First-principles data

At the r2SCAN+D4 level, Ge$_3$Te$_4$(10-17) (space group No. 166) shows a surface formation energy of 0.26 J m-2.
According to r2SCAN, Sn$_2$Cu$_9$Y(210) (space group No. 127) has a surface formation energy of 1.42 J m-2.
According to r2SCAN+rVV10, the (116) surface of YPd2Si2 (space group I4/mmm) has a surface formation energy of 1.75 J m-2.
At the r2SCAN level, the (001) surface of Fe7Ga (space group I4/mmm) shows a surface formation energy of 2.03 J m-2.
According to r2SCAN, La$_2$B$_4$O$_9$(010) (space group No. 2) has a surface formation energy of 0.83 J m-2.
According to r2SCAN, AlCuTeS(011) (space group No. 24) has a surface formation energy of 0.42 J m-2.
According to r2SCAN, Ga$_8$O$_{18}$B$_4$(20-1) (space group No. 8) (remark: may be polar) has a surface formation energy of 0.80 J m-2.
At the r2SCAN level, the (100) surface of tetragonal SrTiO3 (space group I4/mcm) shows a surface formation energy of 1.18 J m-2.